1. Sc substituting for one Si atom in the outermost layer of the Si/Ti-terminated C54-TiSi2(131) surface, axis convention a < b < c: rev-vdW-DF2 height of Sc relative to the top atomic plane of the clean surface 0.47 Å, off-site relaxation distance of scandium 0.50 Å, Sc–Si nearest-neighbour distance 2.70 Å, Sc–Ti nearest-neighbour distance 2.77 Å, Bader charge on Sc 0.96 e, largest shift in a host atom's position 0.15 Å